Computed values

- H/Si(100)-(2×1) at one H per dimer atom, reaction Si-H* + TiI4 → Si-I* + TiHI3, in-plane cell area 1.18 nm²: r2SCAN+rVV10 (remark: this method missed its lab check on barriers) transition-state energy relative to the adsorbed state 1.06 eV, ETS relative to the separated reactants 0.61 eV
- α-cristobalite SiO₂(101) at a single-silanol coverage of 4.9 groups/nm², etch step (*O)3Si(CF3) + HF(g) → (*O)3SiF + CHF3(g) (HF replacing CF3), A_cell = 1.63 nm²: r2SCAN+rVV10 (remark: this method missed its lab check on barriers) ΔE‡ relative to the adsorbed reactants 2.38 eV, TS energy relative to isolated reactants 1.71 eV, Ea,rev (from adsorbed products) 3.83 eV